α-cristobalite SiO2(101) with 2.4 OSiMe3 and 2.4 OH per nm², reaction O-H* + WF6 → O-WF5* + HF (first ligand exchange), 1.63 nm² cell / r2SCAN+rVV10 (remark: this method missed its lab check on barriers) / E(TS) − E(adsorbed reactants): 0.95 eV / energy of the activated complex with the isolated reactants taken as zero: 0.59 eV / E_a,rev (from adsorbed products): 0.96 eV / overall E_a (max. rise from any state to a later state, incl. desorption): 0.95 eV